{"formula": "C14H18Cl2CrN2", "sg": "#2", "xc": "r2SCAN+rVV10 shifted to the HSE06 gap", "absorption threshold for vertical transitions at α = 1 μm⁻¹ [eV]": 4.31, "theoretical energy difference ΔE (absorption onset minus band gap) [eV]": 0.43, "absorption threshold for vertical transitions at α = 10 μm⁻¹ [eV]": 4.50, "coefficient of direct absorption for 589 nm light [per μm]": 0.00, "theoretical maximum power conversion efficiency of a 0.5 μm thick solar cell from direct absorption [%]": 0.0}
{"formula": "Zn3(BO3)2", "sg": "P-1", "xc": "r2SCAN shifted to the HSE06 gap", "absorption threshold for vertical transitions at α = 1 μm⁻¹ [eV]": 5.43, "theoretical energy difference ΔE (absorption onset minus band gap) [eV]": 0.58, "absorption threshold for vertical transitions at α = 10 μm⁻¹ [eV]": 6.66, "coefficient of direct absorption for 589 nm light [per μm]": 0.00, "theoretical maximum power conversion efficiency of a 0.5 μm thick solar cell from direct absorption [%]": 0.0}
{"formula": "Na3Sc2AlO6", "sg": "C2/m", "xc": "r2SCAN shifted to the HSE06 gap", "absorption threshold for vertical transitions at α = 1 μm⁻¹ [eV]": 6.51, "theoretical energy difference ΔE (absorption onset minus band gap) [eV]": 0.38, "absorption threshold for vertical transitions at α = 10 μm⁻¹ [eV]": 6.75, "coefficient of direct absorption for 589 nm light [per μm]": 0.00, "theoretical maximum power conversion efficiency of a 0.5 μm thick solar cell from direct absorption [%]": 0.0}
{"formula": "Cl6 Hg3 Sn1 Te2", "sg": "#12", "xc": "r2SCAN+rVV10 shifted to the HSE06 gap", "absorption threshold for vertical transitions at α = 1 μm⁻¹ [eV]": 2.98, "theoretical energy difference ΔE (absorption onset minus band gap) [eV]": 0.31, "absorption threshold for vertical transitions at α = 10 μm⁻¹ [eV]": 3.29, "coefficient of direct absorption for 589 nm light [per μm]": 0.00, "theoretical maximum power conversion efficiency of a 0.5 μm thick solar cell from direct absorption [%]": 4.2}
{"formula": "Ba1 I1 Mn1 O2", "sg": "#63", "xc": "r2SCAN+U+rVV10 shifted to the HSE06 gap", "absorption threshold for vertical transitions at α = 1 μm⁻¹ [eV]": 4.07, "theoretical energy difference ΔE (absorption onset minus band gap) [eV]": 0.16, "absorption threshold for vertical transitions at α = 10 μm⁻¹ [eV]": 4.95, "coefficient of direct absorption for 589 nm light [per μm]": 0.00, "theoretical maximum power conversion efficiency of a 0.5 μm thick solar cell from direct absorption [%]": 0.0}
{"formula": "In2 O6 Rb3 Tl1", "sg": "#12", "xc": "r2SCAN shifted to the HSE06 gap", "absorption threshold for vertical transitions at α = 1 μm⁻¹ [eV]": 3.27, "theoretical energy difference ΔE (absorption onset minus band gap) [eV]": 0.42, "absorption threshold for vertical transitions at α = 10 μm⁻¹ [eV]": 3.93, "coefficient of direct absorption for 589 nm light [per μm]": 0.00, "theoretical maximum power conversion efficiency of a 0.5 μm thick solar cell from direct absorption [%]": 2.3}
{"formula": "C12H6O2Br4", "sg": "#5", "xc": "r2SCAN+rVV10 shifted to the HSE06 gap", "absorption threshold for vertical transitions at α = 1 μm⁻¹ [eV]": 4.10, "theoretical energy difference ΔE (absorption onset minus band gap) [eV]": 0.11, "absorption threshold for vertical transitions at α = 10 μm⁻¹ [eV]": 4.28, "coefficient of direct absorption for 589 nm light [per μm]": 0.00, "theoretical maximum power conversion efficiency of a 0.5 μm thick solar cell from direct absorption [%]": 0.0}
{"formula": "C4H12BrP", "sg": "P63mc", "xc": "r2SCAN+rVV10 shifted to the HSE06 gap", "absorption threshold for vertical transitions at α = 1 μm⁻¹ [eV]": 5.81, "theoretical energy difference ΔE (absorption onset minus band gap) [eV]": 0.11, "absorption threshold for vertical transitions at α = 10 μm⁻¹ [eV]": 6.36, "coefficient of direct absorption for 589 nm light [per μm]": 0.00, "theoretical maximum power conversion efficiency of a 0.5 μm thick solar cell from direct absorption [%]": 0.0}
{"formula": "Ba2ReF8", "sg": "C2/m", "xc": "r2SCAN shifted to the HSE06 gap", "absorption threshold for vertical transitions at α = 1 μm⁻¹ [eV]": 4.28, "theoretical energy difference ΔE (absorption onset minus band gap) [eV]": 0.24, "absorption threshold for vertical transitions at α = 10 μm⁻¹ [eV]": 8.14, "coefficient of direct absorption for 589 nm light [per μm]": 0.00, "theoretical maximum power conversion efficiency of a 0.5 μm thick solar cell from direct absorption [%]": 0.0}
{"formula": "(NH4)2Cd3(SO4)3(OH)2·2H2O", "sg": "#36", "xc": "r2SCAN+rVV10 shifted to the HSE06 gap", "absorption threshold for vertical transitions at α = 1 μm⁻¹ [eV]": 5.76, "theoretical energy difference ΔE (absorption onset minus band gap) [eV]": 0.34, "absorption threshold for vertical transitions at α = 10 μm⁻¹ [eV]": 7.52, "coefficient of direct absorption for 589 nm light [per μm]": 0.00, "theoretical maximum power conversion efficiency of a 0.5 μm thick solar cell from direct absorption [%]": 0.0}
{"formula": "C8H12Cl2N4Zn", "sg": "#2", "xc": "r2SCAN+rVV10 shifted to the HSE06 gap", "absorption threshold for vertical transitions at α = 1 μm⁻¹ [eV]": 3.96, "theoretical energy difference ΔE (absorption onset minus band gap) [eV]": 0.42, "absorption threshold for vertical transitions at α = 10 μm⁻¹ [eV]": 4.45, "coefficient of direct absorption for 589 nm light [per μm]": 0.00, "theoretical maximum power conversion efficiency of a 0.5 μm thick solar cell from direct absorption [%]": 0.4}
{"formula": "C2H5ClN6PbS", "sg": "#14", "xc": "r2SCAN shifted to the HSE06 gap with spin–orbit coupling", "absorption threshold for vertical transitions at α = 1 μm⁻¹ [eV]": 3.79, "theoretical energy difference ΔE (absorption onset minus band gap) [eV]": 0.00, "absorption threshold for vertical transitions at α = 10 μm⁻¹ [eV]": 3.95, "coefficient of direct absorption for 589 nm light [per μm]": 0.00, "theoretical maximum power conversion efficiency of a 0.5 μm thick solar cell from direct absorption [%]": 0.3}
{"formula": "O7 P2 Pb1", "sg": "#4", "xc": "r2SCAN shifted to the HSE06 gap", "absorption threshold for vertical transitions at α = 1 μm⁻¹ [eV]": 3.99, "theoretical energy difference ΔE (absorption onset minus band gap) [eV]": 0.34, "absorption threshold for vertical transitions at α = 10 μm⁻¹ [eV]": 4.35, "coefficient of direct absorption for 589 nm light [per μm]": 0.00, "theoretical maximum power conversion efficiency of a 0.5 μm thick solar cell from direct absorption [%]": 0.1}
{"formula": "F6 Ga1 Sb1", "sg": "#12", "xc": "r2SCAN shifted to the HSE06 gap", "absorption threshold for vertical transitions at α = 1 μm⁻¹ [eV]": 5.53, "theoretical energy difference ΔE (absorption onset minus band gap) [eV]": 0.52, "absorption threshold for vertical transitions at α = 10 μm⁻¹ [eV]": 5.59, "coefficient of direct absorption for 589 nm light [per μm]": 0.00, "theoretical maximum power conversion efficiency of a 0.5 μm thick solar cell from direct absorption [%]": 0.0}
{"formula": "Ba1 C4 O4", "sg": "#140", "xc": "r2SCAN shifted to the HSE06 gap", "absorption threshold for vertical transitions at α = 1 μm⁻¹ [eV]": 4.28, "theoretical energy difference ΔE (absorption onset minus band gap) [eV]": 0.13, "absorption threshold for vertical transitions at α = 10 μm⁻¹ [eV]": 4.71, "coefficient of direct absorption for 589 nm light [per μm]": 0.00, "theoretical maximum power conversion efficiency of a 0.5 μm thick solar cell from direct absorption [%]": 0.0}
{"formula": "La3NpO4Cl4", "sg": "P4mm", "xc": "r2SCAN shifted to the HSE06 gap", "absorption threshold for vertical transitions at α = 1 μm⁻¹ [eV]": 2.95, "theoretical energy difference ΔE (absorption onset minus band gap) [eV]": 0.25, "absorption threshold for vertical transitions at α = 10 μm⁻¹ [eV]": 6.98, "coefficient of direct absorption for 589 nm light [per μm]": 0.00, "theoretical maximum power conversion efficiency of a 0.5 μm thick solar cell from direct absorption [%]": 4.0}
{"formula": "Ba3 O7 Sn2", "sg": "#65", "xc": "r2SCAN+rVV10 shifted to the HSE06 gap", "absorption threshold for vertical transitions at α = 1 μm⁻¹ [eV]": 3.86, "theoretical energy difference ΔE (absorption onset minus band gap) [eV]": 0.35, "absorption threshold for vertical transitions at α = 10 μm⁻¹ [eV]": 5.56, "coefficient of direct absorption for 589 nm light [per μm]": 0.00, "theoretical maximum power conversion efficiency of a 0.5 μm thick solar cell from direct absorption [%]": 0.3}
{"formula": "C8H8N2O2", "sg": "#2", "xc": "r2SCAN+rVV10 shifted to the HSE06 gap", "absorption threshold for vertical transitions at α = 1 μm⁻¹ [eV]": 3.86, "theoretical energy difference ΔE (absorption onset minus band gap) [eV]": 0.00, "absorption threshold for vertical transitions at α = 10 μm⁻¹ [eV]": 3.91, "coefficient of direct absorption for 589 nm light [per μm]": 0.00, "theoretical maximum power conversion efficiency of a 0.5 μm thick solar cell from direct absorption [%]": 0.1}
{"formula": "Rb7H5Se", "sg": "Cmcm", "xc": "r2SCAN+rVV10 shifted to the HSE06 gap", "absorption threshold for vertical transitions at α = 1 μm⁻¹ [eV]": 3.09, "theoretical energy difference ΔE (absorption onset minus band gap) [eV]": 0.05, "absorption threshold for vertical transitions at α = 10 μm⁻¹ [eV]": 3.83, "coefficient of direct absorption for 589 nm light [per μm]": 0.00, "theoretical maximum power conversion efficiency of a 0.5 μm thick solar cell from direct absorption [%]": 2.3}
{"formula": "Ba1 Ge3 O10 Sc2", "sg": "#11", "xc": "r2SCAN shifted to the HSE06 gap", "absorption threshold for vertical transitions at α = 1 μm⁻¹ [eV]": 5.83, "theoretical energy difference ΔE (absorption onset minus band gap) [eV]": 0.16, "absorption threshold for vertical transitions at α = 10 μm⁻¹ [eV]": 6.49, "coefficient of direct absorption for 589 nm light [per μm]": 0.00, "theoretical maximum power conversion efficiency of a 0.5 μm thick solar cell from direct absorption [%]": 0.0}
{"formula": "Na3BO3", "sg": "P21/c", "xc": "r2SCAN shifted to the HSE06 gap", "absorption threshold for vertical transitions at α = 1 μm⁻¹ [eV]": 5.86, "theoretical energy difference ΔE (absorption onset minus band gap) [eV]": 1.03, "absorption threshold for vertical transitions at α = 10 μm⁻¹ [eV]": 6.61, "coefficient of direct absorption for 589 nm light [per μm]": 0.00, "theoretical maximum power conversion efficiency of a 0.5 μm thick solar cell from direct absorption [%]": 0.0}
{"formula": "C11H15NO7S2V", "sg": "P-1", "xc": "r2SCAN+rVV10 shifted to the HSE06 gap", "absorption threshold for vertical transitions at α = 1 μm⁻¹ [eV]": 3.64, "theoretical energy difference ΔE (absorption onset minus band gap) [eV]": 0.05, "absorption threshold for vertical transitions at α = 10 μm⁻¹ [eV]": 3.99, "coefficient of direct absorption for 589 nm light [per μm]": 0.00, "theoretical maximum power conversion efficiency of a 0.5 μm thick solar cell from direct absorption [%]": 0.5}
{"formula": "Br1 I1 O2 Sr2 Zn1", "sg": "#107", "xc": "r2SCAN+rVV10 shifted to the HSE06 gap", "absorption threshold for vertical transitions at α = 1 μm⁻¹ [eV]": 4.46, "theoretical energy difference ΔE (absorption onset minus band gap) [eV]": 1.30, "absorption threshold for vertical transitions at α = 10 μm⁻¹ [eV]": 5.10, "coefficient of direct absorption for 589 nm light [per μm]": 0.00, "theoretical maximum power conversion efficiency of a 0.5 μm thick solar cell from direct absorption [%]": 0.0}
{"formula": "Al1 Cl4 Hg1", "sg": "#2", "xc": "r2SCAN+rVV10 shifted to the HSE06 gap", "absorption threshold for vertical transitions at α = 1 μm⁻¹ [eV]": 3.95, "theoretical energy difference ΔE (absorption onset minus band gap) [eV]": 0.11, "absorption threshold for vertical transitions at α = 10 μm⁻¹ [eV]": 3.97, "coefficient of direct absorption for 589 nm light [per μm]": 0.00, "theoretical maximum power conversion efficiency of a 0.5 μm thick solar cell from direct absorption [%]": 0.0}